Calculated properties

r2SCAN+rVV10 predicts that rhombohedral WO3 in No. 161 has a frequency of the softest optical mode at the Brillouin-zone center of 86 cm-1, a highest zone-centre vibrational frequency including the LO shift of 1064 cm-1 and a mean polar phonon frequency of 118 cm-1. r2SCAN+rVV10 gives orthorhombic Li2SiF6 in No. 71 a frequency of the softest optical mode at the Brillouin-zone center of -48 cm-1 and a highest zone-centre vibrational frequency including the LO shift of 876 cm-1. r2SCAN+rVV10 predicts that rhombohedral Rb2Na2BaP2 in No. 166 has a frequency of the softest optical mode at the Brillouin-zone center of 55 cm-1 and a highest zone-centre vibrational frequency including the LO shift of 260 cm-1. r2SCAN+D4 gives PtHf2N2I4 in C2/m a frequency of the softest optical mode at the Brillouin-zone center of 15 cm-1 and a highest zone-centre vibrational frequency including the LO shift of 658 cm-1. r2SCAN+rVV10 gives monoclinic BaGeP2S6 in No. 4 a frequency of the softest optical mode at the Brillouin-zone center of 50 cm-1, a highest zone-centre vibrational frequency including the LO shift of 625 cm-1 and a smallest principal static dielectric constant of 9.24. r2SCAN+rVV10 predicts that rhombohedral IrBr3 in No. 148 has a frequency of the softest optical mode at the Brillouin-zone center of 86 cm-1, a highest zone-centre vibrational frequency including the LO shift of 229 cm-1 and a smallest principal static dielectric constant of 4.56. r2SCAN+rVV10 gives monoclinic K2AgAs3Se6 in No. 14 a frequency of the softest optical mode at the Brillouin-zone center of 23 cm-1 and a highest zone-centre vibrational frequency including the LO shift of 282 cm-1. PBEsol gives tetragonal Mo2NH in No. 141 a frequency of the softest optical mode at the Brillouin-zone center of -99 cm-1 and an ω_max(Γ) without LO-TO splitting of 791 cm-1. r2SCAN+rVV10 predicts that double perovskite Ba2ScSbO6 has a frequency of the softest optical mode at the Brillouin-zone center of 123 cm-1 and a highest zone-centre vibrational frequency including the LO shift of 758 cm-1. r2SCAN+rVV10 predicts that tetragonal NaZnP in No. 129 has a frequency of the softest optical mode at the Brillouin-zone center of 118 cm-1 and a highest zone-centre vibrational frequency including the LO shift of 326 cm-1. r2SCAN predicts that Li2BaAu in P-3m1 has a frequency of the softest optical mode at the Brillouin-zone center of 15 cm-1, an ω_max(Γ) without LO-TO splitting of 376 cm-1 and a frequency ω for in-phase motion of barium and its periodic copies of 50 cm-1. r2SCAN+rVV10 predicts that monoclinic Cs3Sc3Hf2S10 in No. 8 has a frequency of the softest optical mode at the Brillouin-zone center of 40 cm-1 and a highest zone-centre vibrational frequency including the LO shift of 369 cm-1. r2SCAN+rVV10 predicts that rhombohedral ScInS2 in No. 166 has a frequency of the softest optical mode at the Brillouin-zone center of 45 cm-1 and a highest zone-centre vibrational frequency including the LO shift of 368 cm-1. r2SCAN+rVV10 predicts that cubic BaBrCl in No. 216 has a frequency of the softest optical mode at the Brillouin-zone center of 113 cm-1, a highest zone-centre vibrational frequency including the LO shift of 182 cm-1 and a mean polar phonon frequency of 115 cm-1. r2SCAN+rVV10 gives Hf3Hg2B4 in P-3m1 a frequency of the softest optical mode at the Brillouin-zone center of 45 cm-1 and an ω_max(Γ) without LO-TO splitting of 783 cm-1. r2SCAN+rVV10 gives monoclinic ZrTeS2 in No. 11 a frequency of the softest optical mode at the Brillouin-zone center of 54 cm-1 and a highest zone-centre vibrational frequency including the LO shift of 365 cm-1.